Calculations on Ir-on-Ir(111) thermal ALD with Ir[MeC(NMe)2](CO)2 and H2O half-cycles (doses: 10 Pa for 2 s then 100 Pa for 10 s, with 5 s purges, Me-amd: N,N'-dimethylacetamidinate) with a mean-field microkinetic model on r²SCAN+rVV10//rev-vdW-DF2 (worse than guessing on published processes) (remark: this model missed its lab check; the model has no sink for the precursor's carbon, so any that stays limits growth; no growth of Ir, with solid C favoured; that may be false, as this functional puts deposition too far uphill) yield a net Ir growth per cycle (100 °C) of 0.00 atoms/nm².
With a mean-field microkinetic model on r²SCAN+rVV10//rev-vdW-DF2 (worse than guessing on published processes), we obtain for thermal ALD of IrSi on Si-terminated IrSi(011) (axes b < a < c) from Ir(Me-amd)(CO)2, then SiH4, then H2 (doses: 10 Pa for 2 s then 100 Pa for 10 s then 100 Pa for 10 s, with 5 s purges, Me-amd: N,N'-dimethylacetamidinate) (remark: this model missed its lab check; growth from the precursor alone may be false; the precursor already loosens a ligand as it lands; the model has no sink for the precursor's carbon, so any that stays limits growth; no growth of IrSi, with solid C favoured; that may be false, as this functional puts deposition too far uphill; not yet steady) a net Ir growth per cycle (100 °C) of 0.00 atoms/nm² and a net Si growth per cycle (100 °C) of 0.00 atoms/nm².